First-principles data

| crystal | space group | functional | work function [eV] |
|---|---|---|---|
| In₈Se(211) surface | I4/mmm | r2SCAN+rVV10 | 4.30 |